Q: What does DFT-LDA give for Sn2CdBr6 [P-31m, No. 162]?
A: The calculated smallest direct gap is 2.040 eV.

Task: estimate the optB88-vdW result for C2H6Mg [P21/c].
Answer: calculated smallest direct gap 3.693 eV

Q: What does HSE06 hybrid DFT give for yttrium(III) sulfide [Fddd, No. 70] (on the lattice of Sc2S3)?
A: The calculated smallest direct gap is 1.867 eV and the median energy of the optical transitions is 6.633 eV.
As measured, unstrained Y2S3 (monoclinic, P21/m) has a band gap of 2.58 eV.

Task: estimate the HSE06 hybrid DFT result for CdPb4Se5 [I4/mmm, No. 139] (-1% biaxial strain in the (110) plane).
Answer: calculated smallest direct gap 1.012 eV, hole mass (harmonic mean over directions) 0.227 m_e, energy relative to the unstrained cell 2.275 meV/atom and mean in-plane stress, positive in tension -1.327 GPa